1. Na3OsO4(OH)2 (space group P21/m): r²SCAN maximum spin polarization of the current over all directions 0.0 %, max. AM spin splitting 0.00 eV, average AM spin splitting 0.000 eV
2. IrOF2 (space group C2/c): r²SCAN maximum spin polarization of the current over all directions 0.0 %, max. AM spin splitting 0.00 eV, average AM spin splitting 0.000 eV
3. MgV2O4 (space group I41/a): r2SCAN+U maximum spin polarization of the current over all directions 0.0 %, max. AM spin splitting 0.00 eV, average AM spin splitting 0.000 eV, stabilization energy of the best altermagnetic state over the best non-altermagnetic state -2.7 meV per magnetic atom
4. RuO4 (space group C2/c): r²SCAN maximum spin polarization of the current over all directions 0.0 %, max. AM spin splitting 0.00 eV, average AM spin splitting 0.000 eV
5. Ba2RuH6 (space group Fm-3m): r²SCAN maximum spin polarization of the current over all directions 0.0 %, max. AM spin splitting 0.00 eV, average AM spin splitting 0.000 eV
6. Na3V3O8 (space group P-3m1): r2SCAN+U maximum spin polarization of the current over all directions 0.0 %, max. AM spin splitting 0.00 eV, average AM spin splitting 0.000 eV
7. sodium vanadyl phosphate (NaVO(PO4)) (space group Cc): r²SCAN maximum spin polarization of the current over all directions 0.0 %, max. AM spin splitting 0.00 eV, average AM spin splitting 0.000 eV, stabilization energy of the best altermagnetic state over the best non-altermagnetic state -4.8 meV per magnetic atom
8. Sr2CrZrO6 (space group Fm-3m): r2SCAN+U maximum spin polarization of the current over all directions 0.0 %, max. AM spin splitting 0.00 eV, average AM spin splitting 0.000 eV